Q: What does DD-RSH-CAM give for S substituting for Te (S(Te)) (next to 3 Pb and 3 Sn) in Sn₂Pb₃MgTe₆ (P1̄, triclinic) (substituted fraction x = 1/18)?
A: The calculated maximum bandgap in the neighbourhood of the Fermi energy is 0.910 eV and the calculated HOMO-LUMO gap is 0.910 eV.

Task: estimate the rSCAN result for the (101̄0) face of CsC₈ (P6/mmm, hexagonal) (8.6 Å slab).
Answer: calculated band gap E_g 0.00 eV
As measured, bulk CsC8 (phase not stated) has a band gap of 0 eV (a metal, no gap).